Simulation summary

Vanadium on the Al site in InAl7N8 [Cm] (ordered-alloy cell, site 4b, N coordination number 4, mean interatomic distance to these N atoms 1.90 Å) was studied in HSE06, where its r_min(V–N), charge state q = -1 equals 2.07 angstrom and its off-center distance of the V dopant, charge state -1 equals 0.09 angstrom.